Q: What does r²SCAN give for Lu₃MgAs₃Te (P4/nmm, tetragonal) (element: As)?
A: The average As 3d5/2 screening shift is 0.39 eV.

Task: estimate the r2SCAN+rVV10 result for Sr4Th8Sn3Bi4Sb5 (P63mc).
Answer: compression modulus 56 GPa

Q: What does r²SCAN give for Ti4GaGe (P-6)?
A: The rigidity modulus is 66 GPa and the E is 170 GPa.

Task: estimate the r2SCAN+U+rVV10 result for Co₁₆MoO₆(TeO₄)(TeO₆)₃(TeO₃)₃ (P1, triclinic).
Answer: rigidity modulus 26 GPa and E 69 GPa